DFT results

We ran DFT-PBEsol on magnesium thioaluminate (C2221, orthorhombic) and found that its net magnetic moment is 0.00 μB/atom. When Ru: the Ru(0001) surface with 1 Cl, 1 O and 2 H added, structure 6dd0ca is calculated with PBEsol, the energy from the start is -0.15 eV.